Crystal  Symmetry  System  experiment  Theory  Remark  Result
SnSiO4  Pmmm  -  -  GW (G0W0 from PBE)  -  calculated band gap 3.82 eV
NaCuMgTe2  P-4m2  -  -  DFT-PBEsol  without LO-TO splitting  highest zone-center phonon 288 cm-1
GaIn3AsSb3  Pmm2, No. 25  -  -  PET-MAD-S 1.6 (machine-learned potential)  -  formation energy -0.24 eV/atom
NbTiN2  P2/m, No. 10  -  -  PET-OMat-S (machine-learned potential)  -  formation energy -1.36 eV/atom
LuNbO4  P-4m2  at 16 GPa  -  PBE+rVV10L  doubtful  electron effective mass 0.58 m_e
YAlO3 (yttrium monoaluminate)  Imma, No. 74  -  YAlO3 (Pnma): bulk modulus 200.4 GPa  MACE-MPA-0 (machine-learned potential)  -  bulk modulus 179 GPa
CaBr2 (calcium dibromide)  P-3m1, No. 164  -  -  PBE+D3(BJ)  -  lowest optical phonon at the zone centre (negative if imaginary) 98.40 cm⁻¹; mean electronic relative permittivity 3.202; long-wavelength refractive index (mean over directions) 1.789; birefringence (extraordinary less ordinary index) -0.081
ZnCoNiSi  F-43m, No. 216  under 6 GPa  -  DFT-PBE  -  lattice constant a 5.649 Å; density 7.780 g/cm³; mean distance to the nearest neighbour 2.446 Å
SrPbF4  R-3m, No. 166  -  -  PET-MAD-S 1.6 (machine-learned potential)  -  volume 16.8 Å³/atom
4H-zinc monosulfide  P63mc, No. 186  (0001)-plane biaxial strain: +1.5%  unstrained ZnS (4H, P63mc): band gap 3.85 eV  HSE06@PBE  -  calculated band gap 3.46 eV
WS2  -  sheet  -  Stillinger-Weber (force field)  without LO-TO splitting  highest zone-center phonon 486 cm-1
NaBiTi2O6 (BNT)  P4/mmm, No. 123  -  -  PBE+U  doubtful  electron effective mass 0.75 m_e